{"compound": "Cu2CdSnS2Te2", "space_group": "Fmm2", "method": "BEEF-vdW", "heat of formation [eV/atom]": -0.3}
{"compound": "cubic Ta-Ru compound Ta3Ru", "space_group": "Pm-3n, cubic", "method": "r2SCAN", "resistivity ρ at 300 K [μΩ cm]": 23}
{"compound": "SrCaPt2Ga", "space_group": "Imm2", "system": "-1% biaxial strain in the (010) plane", "method": "r2SCAN", "average volume per atom [Å³ per atom]": 22}
{"compound": "BaSrNb4O12", "space_group": "P2/m", "method": "PBEsol", "Debye temperature from elastic wave velocities [K]": 447.2}
{"compound": "cubic zinc tin fluoride ZnSnF6", "space_group": "Fm-3m, cubic", "method": "PBEsol+D3(BJ)-ATM", "lowest ω_opt(Γ) (< 0 if imaginary) [1/cm]": -64.32, "average ε∞": 2.229, "static refractive index n(0) averaged over directions": 1.493, "birefringence (ne − no)": 0.000}
{"compound": "rhombohedral cadmium indium oxide Cd2In2O5", "space_group": "R3m, rhombohedral", "method": "LAK", "remark": "doubtful: it includes the strain energy of another functional's geometry", "heat of formation [eV/atom]": -1.7}
{"compound": "orthorhombic K4SiGeP4", "space_group": "I222, orthorhombic", "system": "ε_[001] = +2%, uniaxial", "method": "r2SCAN", "average volume per atom [Å³ per atom]": 28}
{"compound": "tetragonal Al3P2N", "space_group": "P-4m2, tetragonal", "method": "r2SCAN", "remark": "doubtful", "reciprocal of the direction-averaged inverse hole effective mass [m0]": 0.560}
{"compound": "orthorhombic Ti-Ru compound TiRu7", "space_group": "Fmm2, orthorhombic", "method": "GFN1-xTB (tight binding)", "average volume per atom [Å³ per atom]": 14}
{"compound": "tetragonal strontium gallium oxide Sr2GaO4", "space_group": "I4/mmm, tetragonal", "system": "fixed Sr2AlO4 cell", "method": "HSE06", "lowest ω_opt(Γ) (< 0 if imaginary) [1/cm]": 82.83}
{"compound": "tetragonal Mn4Ce4SiGe3", "space_group": "I4mm, tetragonal", "system": "under 15 GPa pressure", "method": "MACE-MPA-0 (machine-learned potential)", "average volume per atom [Å³ per atom]": 17}
{"compound": "trigonal molybdenum tantalum niobium carbide MoTaNb2C2", "space_group": "P3m1, trigonal", "method": "HSE06", "calculated band gap Eg [eV]": 0.0}
{"compound": "rhombohedral Ba2PCl", "space_group": "R-3m, rhombohedral", "method": "PET-OMat-S (machine-learned potential)", "remark": "without LO-TO splitting", "highest optical phonon frequency at Γ [1/cm]": 218}
{"compound": "triclinic AlGaHgSeTe3", "space_group": "P1, triclinic", "method": "LAK", "remark": "doubtful: it includes the strain energy of another functional's geometry", "heat of formation [eV/atom]": -0.4}
{"compound": "tetragonal Ca-Ru-Au compound Ca3Ru2Au", "space_group": "P4/mmm, tetragonal", "method": "LDA+SOC", "remark": "doubtful", "magnetization M [μ_B/atom]": 0.3}
{"compound": "monoclinic Al3Zr6CN2", "space_group": "C2/m, monoclinic", "method": "WC", "density of states within about 0.4 eV of the Fermi energy [states/eV per atom]": 0.377}